CuIn₂(010) slab [C2/m], 8.6 Å thick | DFT-PBE (remark: doubtful) | DOS within ~0.2 eV of E_F: 0.512 states/eV per atom
YCu(110) slab [Pm3̄m], 12.1 Å thick | DFT-PBE | DOS within ~0.2 eV of E_F: 0.796 states/eV per atom
CoAuSi₂ [Pmc2₁] | DFT-PBE | DOS within ~0.2 eV of E_F: 0.329 states/eV per atom | G_VRH: 67.49 GPa | VRH Young's modulus: 175.7 GPa
2H-TaS₂, 2D sheet, 2 monolayers | DFT (LDA) | DOS within ~0.2 eV of E_F: 0.720 states/eV per atom
α-TiO(100) slab [C2/m], 7.9 Å thick | WC | DOS within ~0.2 eV of E_F: 0.691 states/eV per atom
PtCuAl₄(100) slab [I422], 12.2 Å thick | DFT-PBE | DOS within ~0.2 eV of E_F: 0.404 states/eV per atom
W3Mo [Immm], (010) surface, 6.8 Å film | DFT-PBE | DOS within ~0.2 eV of E_F: 0.909 states/eV per atom
IrCu₃Al₅(010) slab [Imm2], 19.5 Å thick | DFT-PBEsol (remark: doubtful: the k-mesh, or the interpolation on it, may be too coarse) | DOS within ~0.2 eV of E_F: 0.369 states/eV per atom